First-principles data

## wurtzite cadmium selenide in P6$_{3}$mc, #186, interstitial Pt atom
HSE06 results
distance from the Pt atom to its nearest neighbour, Se (charge +2): 2.49 Å
distance from the Pt atom to its nearest neighbour, Se (charge +1): 2.36 Å
distance from the Pt atom to its nearest neighbour, Se (charge 0): 2.40 Å